DFT results

yttrium tantalum oxide YTa$_3$O$_9$ (space group P2$_1$/m)
functional: r2SCAN
remark: has imaginary modes
most imaginary phonon frequency: -37 cm-1
highest phonon frequency: 966 cm-1

Bi$_3$SbSe$_3$ (space group P2$_1$/m)
functional: r2SCAN+rVV10
remark: has imaginary modes
most imaginary phonon frequency: -20 cm-1
highest phonon frequency: 179 cm-1

rubidium copper bromide Rb$_4$Cu$_3$Br$_{10}$ (space group I4/mmm)
functional: r2SCAN+rVV10
remark: has imaginary modes
most imaginary phonon frequency: -85 cm-1

KY(SeO$_4$)$_2$ (space group C2/m)
functional: r2SCAN
remark: has imaginary modes
most imaginary phonon frequency: -29 cm-1
highest phonon frequency: 980 cm-1
highest longitudinal phonon frequency at gamma: 979 cm-1

silver manganese fluoride Ag$_2$MnF$_8$ (space group C2/m)
functional: r2SCAN+U
remark: has imaginary modes
most imaginary phonon frequency: -70 cm-1
highest phonon frequency: 671 cm-1
highest longitudinal phonon frequency at gamma: 671 cm-1

zinc platinum rhodium oxide ZnPt$_2$RhO$_6$ (space group Cmmm)
functional: r2SCAN
remark: has imaginary modes
most imaginary phonon frequency: -152 cm-1

cubic perovskite potassium manganese trifluoride (space group Pm$\bar{3}$m)
functional: r2SCAN+U
remark: has imaginary modes
most imaginary phonon frequency: -56 cm-1
highest phonon frequency: 516 cm-1
highest longitudinal phonon frequency at gamma: 500 cm-1

SnGe$_2$Te$_3$ (space group Immm)
functional: r2SCAN+rVV10
remark: has imaginary modes
most imaginary phonon frequency: -94 cm-1

W$_2$MoSe$_2$S$_4$ (space group P$\bar{6}$m2)
functional: r2SCAN+rVV10
remark: has imaginary modes
most imaginary phonon frequency: -10 cm-1
highest phonon frequency: 434 cm-1

barium calcium vanadium fluoride BaCaVF$_6$ (space group P$\bar{3}$1c)
functional: r2SCAN+U
remark: has imaginary modes
most imaginary phonon frequency: -21 cm-1
highest phonon frequency: 482 cm-1

strontium gadolinium fluoride SrGdF$_5$ (space group C2/c)
functional: r2SCAN
remark: has imaginary modes
most imaginary phonon frequency: -29 cm-1
highest phonon frequency: 482 cm-1
highest longitudinal phonon frequency at gamma: 479 cm-1

potassium silver tantalum sulfide K$_2$AgTaS$_4$ (space group Fddd)
functional: r2SCAN+rVV10
remark: has imaginary modes
most imaginary phonon frequency: -25 cm-1
highest phonon frequency: 436 cm-1

AgGaMo2O8 (space group P-3m1)
functional: r2SCAN
remark: has imaginary modes
most imaginary phonon frequency: -64 cm-1
highest phonon frequency: 999 cm-1

gold hafnium fluoride AuHfF$_6$ (space group I4/mmm)
functional: r2SCAN
remark: has imaginary modes
most imaginary phonon frequency: -155 cm-1
highest phonon frequency: 657 cm-1

DyRhIn intermetallic (space group P$\bar{6}$2m)
functional: r2SCAN
remark: has imaginary modes
most imaginary phonon frequency: -25 cm-1
highest phonon frequency: 199 cm-1

C$_{10}$H$_{14}$N$_8$NiO$_2$ (space group C2/m)
functional: r2SCAN+rVV10
remark: has imaginary modes
most imaginary phonon frequency: -48 cm-1
highest phonon frequency: 3168 cm-1

TeSeO (space group P2$_1$/m)
functional: r2SCAN+rVV10
remark: has imaginary modes
most imaginary phonon frequency: -36 cm-1
highest phonon frequency: 675 cm-1
highest longitudinal phonon frequency at gamma: 675 cm-1

Tl4SnTe3 (space group I4/mcm)
functional: r2SCAN+rVV10
remark: has imaginary modes
most imaginary phonon frequency: -77 cm-1

YNbO$_4$ (yttrium orthoniobate) (space group C2/m)
functional: r2SCAN
remark: has imaginary modes
most imaginary phonon frequency: -50 cm-1
highest phonon frequency: 961 cm-1
highest longitudinal phonon frequency at gamma: 961 cm-1

YCrO$_3$ (yttrium orthochromite) (space group C2/c)
functional: r2SCAN+U
remark: has imaginary modes
most imaginary phonon frequency: -98 cm-1
highest phonon frequency: 757 cm-1
highest longitudinal phonon frequency at gamma: 754 cm-1

A15 Mo$_3$Ir
functional: r2SCAN
remark: has imaginary modes
most imaginary phonon frequency: -47 cm-1
highest phonon frequency: 272 cm-1

YAlO$_3$ (yttrium monoaluminate) (space group Imma)
functional: r2SCAN
remark: has imaginary modes
most imaginary phonon frequency: -127 cm-1
highest phonon frequency: 803 cm-1
highest longitudinal phonon frequency at gamma: 803 cm-1

Sr3Ta2VO9 (space group P-3m1)
functional: r2SCAN+U
remark: has imaginary modes
most imaginary phonon frequency: -124 cm-1
highest phonon frequency: 854 cm-1
highest longitudinal phonon frequency at gamma: 853 cm-1

barium manganese vanadium oxide BaMnV$_2$O$_8$ (space group C2/m)
functional: r2SCAN+U
remark: has imaginary modes
most imaginary phonon frequency: -36 cm-1
highest phonon frequency: 983 cm-1
highest longitudinal phonon frequency at gamma: 963 cm-1

scandium vanadium oxide Sc$_3$VO$_7$ (space group C222$_1$)
functional: r2SCAN
remark: has imaginary modes
most imaginary phonon frequency: -145 cm-1
highest phonon frequency: 906 cm-1
highest longitudinal phonon frequency at gamma: 906 cm-1

copper gallium zirconium selenide CuGaZrSe$_3$ (space group Cmcm)
functional: r2SCAN
remark: has imaginary modes
most imaginary phonon frequency: -32 cm-1
highest phonon frequency: 248 cm-1
highest longitudinal phonon frequency at gamma: 248 cm-1

cobalt titanium fluoride CoTiF$_6$ (space group C2/m)
functional: r2SCAN+U
remark: has imaginary modes
most imaginary phonon frequency: -39 cm-1
highest phonon frequency: 719 cm-1
highest longitudinal phonon frequency at gamma: 719 cm-1

β-SnS (space group Cmcm)
functional: r2SCAN+rVV10
remark: has imaginary modes
most imaginary phonon frequency: -94 cm-1
highest phonon frequency: 297 cm-1
highest longitudinal phonon frequency at gamma: 295 cm-1

InS (indium(II) sulfide) (space group I4/mmm)
functional: r2SCAN
remark: has imaginary modes
most imaginary phonon frequency: -49 cm-1
highest phonon frequency: 316 cm-1

Fe$_2$Al$_9$Si$_4$O$_{24}$ (space group C2/m)
functional: r2SCAN+U
remark: has imaginary modes
most imaginary phonon frequency: -371 cm-1

Ca4SmO(BO3)3 (space group Cm)
functional: r2SCAN
remark: has imaginary modes
most imaginary phonon frequency: -26 cm-1
highest phonon frequency: 1361 cm-1
highest longitudinal phonon frequency at gamma: 1360 cm-1

barium strontium chromium oxide BaSr$_2$Cr$_2$O$_8$ (space group C2)
functional: r2SCAN+U
remark: has imaginary modes
most imaginary phonon frequency: -76 cm-1
highest phonon frequency: 914 cm-1
highest longitudinal phonon frequency at gamma: 898 cm-1